Simulation summary

According to HISS, an Ag₃Zn₃Ga₂(010) slab [C2/m, monoclinic] (slab thickness = 8.5 Å) has a theoretical band gap Eg of 0.0 eV. At the HSE12s level, a two-dimensional structure of TlCdF₂Br [P4mm, tetragonal] (1 layer thick) shows a theoretical band gap Eg of 1.4 eV. According to HISS, Cd₂HgTe₃ [Pmn2₁, orthorhombic] has a theoretical band gap Eg of 1.2 eV. At the PBEsol level, β-Mn-type Mo₃Al₂C shows a theoretical band gap Eg of 0.0 eV. When Mo3Al2C (P4132) is measured, the band gap is 0 eV (β-Mn type, a metal, no gap). According to HSE06, Sc2AsPO6 [R3m] has a theoretical band gap Eg of 5.0 eV. According to r2SCAN+D3(BJ), a HfNbIn(110) slab [I4mm, tetragonal] (slab thickness = 12.5 Å) has a theoretical band gap Eg of 0.0 eV. According to MS1, RuPSe [P21/c] has a theoretical band gap Eg of 0.4 eV. According to LDA, a PbS(11-20) slab [P6₃/mmc, hexagonal] (slab thickness = 8.1 Å) has a theoretical band gap Eg of 0.9 eV. Measurements on bulk PbS (phase not stated) find a band gap of 0.41 eV (bulk value). According to LDA, CaGe₂P₂ [R-3m, rhombohedral] has a theoretical band gap Eg of 0.0 eV. At the r2SCAN level, a Ni₄ZnAl(100) slab [C2/m, monoclinic] (slab thickness = 7.6 Å) shows a theoretical band gap Eg of 0.0 eV. At the PBEsol level, Li2Ba2ZrS5 [C2/m] shows a theoretical band gap Eg of 0.8 eV. According to MS1, CsRbBr₂F₂ [I4mm, tetragonal] has a theoretical band gap Eg of 3.1 eV. At the r2SCAN+D3(BJ)+SOC level, the (001) surface of Ca2Ir2GaAl [C2/c] (8.3 Å film) shows a theoretical band gap Eg of 0.0 eV. According to HSEsol, the (010) surface of CsAuClF2 [C2/m] (9.8 Å film) has a theoretical band gap Eg of 2.4 eV. At the LDA level, a (11-20) film of MgHfAs2 (about 8 Å thick (on the ordered crystal's own axes), with Bi for the outermost As) shows a theoretical band gap Eg of 0.0 eV. According to HSE06, a Ca₄Mg₃(11-20) slab [R-3, rhombohedral] (slab thickness = 14.9 Å) has a theoretical band gap Eg of 0.0 eV.